First-principles data

crystal & symmetry & system & theory & remark & result \\
\hline
(110)-oriented ordered Ba$_{0.5}$Sr$_{1.5}$Zn surface & P4mm, tetragonal & 11.1 Å film & PBEsol & doubtful & density of states within about 0.2 eV of the Fermi level 1.069 states/eV per atom \\
(001)-oriented Zr$_{5}$Te$_{4}$ surface & I4/m, tetragonal & 7.6 Å film & TASK & - & density of states within about 0.2 eV of the Fermi level 0.739 states/eV per atom \\
(100)-oriented SrMnIrP$_{2}$ surface & I$\bar{4}$m2, tetragonal & 3.9 Å film & r2SCAN & - & density of states within about 0.2 eV of the Fermi level 0.405 states/eV per atom; spin polarisation near the Fermi level -10.62 %; largest spin moment on one atom 3.726 μB \\
(110)-oriented TiTa$_{2}$Nb$_{2}$ surface & C2/m, monoclinic & 4.3 Å film & HISS & - & density of states within about 0.2 eV of the Fermi level 0.934 states/eV per atom \\
Pd$_{7}$Ag$_{2}$ & - & (10$\bar{1}$1)-oriented film, about 11 Å thick ({311} on the underlying cubic axes) & PBEsol & - & density of states within about 0.2 eV of the Fermi level 1.512 states/eV per atom \\
InNiGe & F$\bar{4}$3m, cubic & - & LDA & - & density of states within about 0.2 eV of the Fermi level 0.347 states/eV per atom; mean Fermi velocity 8.999 10⁵ m/s \\
(110)-oriented CaLaZn surface & I4mm, tetragonal & 12.7 Å film & SG4 & - & density of states within about 0.2 eV of the Fermi level 1.060 states/eV per atom \\
NbMo & - & (110)-oriented film, about 9 Å thick, with Ti for the outermost Nb & PBEsol & doubtful & density of states within about 0.2 eV of the Fermi level 1.207 states/eV per atom \\
RuIr2NiAl4 & P4mm & (110) surface, 4.2 Å film & PBEsol & - & density of states within about 0.2 eV of the Fermi level 0.883 states/eV per atom \\
(100)-oriented CaCu$_{2}$P$_{2}$ surface & P4/nmm, tetragonal & 4.0 Å film & PBEsol & - & density of states within about 0.2 eV of the Fermi level 0.426 states/eV per atom \\
Mn4Co3Ni & P4/mmm & (110) surface, 4.0 Å film & HSE06 & - & density of states within about 0.2 eV of the Fermi level 0.266 states/eV per atom; spin polarisation near the Fermi level 8.22 %; largest spin moment on one atom 4.300 μB \\
SrRh2Zn & R-3m & - & HSE06 & - & density of states within about 0.2 eV of the Fermi level 0.400 states/eV per atom; mean Fermi velocity 4.670 10⁵ m/s \\